Q: What does PET-OMat-S (machine-learned potential) give for PbZnCu2Se4 in I-4, tetragonal?
A: The lowest zone-centre optic mode frequency (negative when imaginary) is 56.96 cm⁻¹.

Q: What does DFT-r2SCAN give for Zn2Au3Sr in P6/mmm, hexagonal?
A: The mass per unit volume is 11.14 g/cm3, the mean nearest-neighbour distance is 2.771 Å, the a-axis lattice constant is 5.825 Å, the cell parameter along the c axis is 4.103 Å and the average nearest-neighbor distance at the 8-coordinate Au site is 2.783 Å.